Simulation summary

Compound & System & Functional & Mean static relative permittivity at constant strain & Lowest principal static dielectric constant at constant strain & Intermediate principal static dielectric constant (strain-clamped) & Largest principal static ε$_{r}$ at constant strain \\
\hline
P21/c monoclinic phase of HfO$_{2}$ with Mg dopants on 6.25% of cation sites and Ta co-dopants on 12.5% & σ = 0, single SQS configuration, Hf$_{26}$Ta$_{4}$Mg$_{2}$O$_{64}$ & HSE & 17.9 & 15.0 & 18.4 & 20.2 \\